Calculated properties

CuLuBaSe2S (space group Cmcm); r2SCAN shifted to the HSE06 gap; refractive index at long wavelengths: 2.52; electronic permittivity: 6.34; refractive index at 589 nm: 2.69; birefringence at long wavelengths: 0.059; birefringence at 589 nm: 0.067; onset of direct absorption at 1 per μm: 2.59 eV